DFT results

triclinic C₁₉H₁₁BrN₂O₃ (P1̄, No. 2) by HSE06 -> theoretical band gap 3.06 eV
Sr2Sn (Fm-3m) by HSE06 -> theoretical band gap 0.91 eV
monoclinic Tl₂TiSb₂Se₆ (C2/m, No. 12) by HSE06 -> theoretical band gap 1.01 eV
monoclinic C₉H₇N₃O (C2/c, No. 15) by HSE06 -> theoretical band gap 3.59 eV
SiS2 (P21/c) by HSE06 -> theoretical band gap 4.12 eV
monoclinic LiTl₂PaS₄ (P2/m, No. 10) by HSE06 -> theoretical band gap 1.76 eV
tetragonal BaHgI₄ (I4₁/amd, No. 141) by r2SCAN+rVV10 -> theoretical band gap 2.03 eV
monoclinic NaAu₂F₇ (C2/c, No. 15) by HSE06 -> theoretical band gap 4.24 eV
orthorhombic ZrZnInAl (Pmmm, No. 47) by r2SCAN -> theoretical band gap 0.00 eV
trigonal CdCoPuO₆ (P3̄1c, No. 163) by HSE06 -> theoretical band gap 2.42 eV
CsCeS2 (P63/mmc) by r2SCAN+rVV10 -> theoretical band gap 0.69 eV
trigonal RaRuTeO₆ (P312, No. 149) by r2SCAN -> theoretical band gap 0.75 eV
monoclinic FePa₂S₆ (P2₁/c, No. 14) by r2SCAN -> theoretical band gap 0.54 eV
monoclinic Cs₂Cu₂CrTe₄ (C2/m, No. 12) by HSE06 -> theoretical band gap 0.00 eV
rhombohedral Cs₂Pa₃PuO₁₂ (R3̄m, No. 166) by HSE06 -> theoretical band gap 2.84 eV
tetragonal Fe₂RhAu (I4/mmm, No. 139) by HSE06 -> theoretical band gap 0.00 eV
Cs2UOCl5 (I4mm) by r2SCAN+U -> theoretical band gap 2.26 eV
YAuSnS3 (Pnma) by HSE06 -> theoretical band gap 0.87 eV
Ga-1212 (Sr₂YCu₂GaO₇) by HSE06 -> theoretical band gap 2.78 eV
alpha-PbO2-type magnesium dihydride by HSE06 -> theoretical band gap 4.73 eV
tetragonal NaInTe₂ (I4/mcm, No. 140) by r2SCAN+rVV10 -> theoretical band gap 0.96 eV
orthorhombic AgAlSnSe₄ (Imma, No. 74) by HSE06 -> theoretical band gap 0.62 eV; vs experimental value: AgAlSnSe4 (tetragonal): band gap = 1.85 eV
monoclinic magnesium metaphosphate (C2/c, No. 15) by GW (G0W0@r2SCAN) -> theoretical band gap 9.67 eV
trigonal CsTlHgBr₆ (P312, No. 149) by r2SCAN+rVV10 -> theoretical band gap 1.88 eV